Simulation summary

## reaction Al(iPr-amd)I* → Al(iPr-amd)* + I* on Al/Cu-terminated η2-CuAl(001) (axes b < c < a), iPr-amd: N,N'-diisopropylacetamidinate
harmonic transition-state theory on optB88-vdW//rev-vdW-DF2 results
remark: the same calculation in rev-vdW-DF2 missed its lab check on barriers
log10 of the forward rate constant in s⁻¹ (200 °C): 8.0
log10 of the forward rate constant in s⁻¹ (300 °C): 8.9
log10 of the forward rate constant in s⁻¹ (400 °C): 9.4
log10 of the backward rate constant in s⁻¹ (300 °C, per site at unit coverages): 11.6

## Cp2Ru on the clean GaP(110) surface, adsorbed as the whole molecule, 0.80 per square nanometre
rev-vdW-DF2//r2SCAN+rVV10 results
remark: the same calculation in r2SCAN+rVV10 missed its lab check
adsorption energy (negative if bound): -0.59 eV

## HfN (space group No. 225), Fe substituting for Hf at the cation-centred (111) coherent twin boundary
PBEsol on r2SCAN geometries results
remark: not checked against measurements; the reference site may not be converged
segregation energy (on the site nearest the fault plane, negative if bound): 0.508 eV
segregation energy (on the lowest site near the fault, negative if bound): 0.070 eV

## 4H-SiC (space group P63mc), B on Si's site next to Mg on Si's site, in its lowest form at each charge
r2SCAN results
remark: the spin is unsure; not checked against measurements
transition level above valence band (-1/-2): 0.87 eV
pressure coefficient of the transition level's height above the valence band (-1/-2): 3 meV/GPa
pressure coefficient of the transition level's depth below the conduction band (-1/-2): 0 meV/GPa

## HfZrO4 (space group Pc), F on O's site next to Y on Hf's site, polar orthorhombic phase, Hf and Zr in alternate (001) planes, charge -2, on the O site with 2 Zr at 2.04 to 2.16 Å and 1 Hf at 2.13 Å, atom: Zr with 6 O at 2.09 to 2.53 Å and 1 F at 2.18 Å, 2.2 Å from the defect
r2SCAN ΔSCF results
remark: such values missed their lab check, which had only other elements
core-level Zr 3d binding-energy shift (relative to the perfect crystal): -1.94 eV
initial-state part of the Zr 3d shift (relative to the perfect crystal): -1.00 eV
final-state (screening) part of the Zr 3d shift (relative to the perfect crystal): -0.94 eV

## NaCl-type ZnO with Mn substituting 25% of the cations, cell and ions relaxed to zero stress, single Zn36Mn12O48 SQS cell
PBEsol results
remark: not checked against measurements
lattice constant a: 4.303 Å

## monoclinic ZrO2 (space group P21/c), Ga on Zr's site next to La on Zr's site, charge -1, spin 1/2, about C1 symmetry, nucleus: Zr with 7 O at 2.03 to 2.37 Å, 2.14 Å from the atom with the most spin
HSE06 results
remark: this charge is never the stable one; the isotropic part lacks core polarization
axial ⁹¹Zr hyperfine coupling b (A∥ = a + 2b): -0.68 MHz

## one adsorbed Ga atom on an Ir(111) substrate
PBEsol results
remark: the same calculation in r2SCAN+rVV10 missed its lab check on barriers
hopping diffusion barrier in the easiest direction: 0.144 eV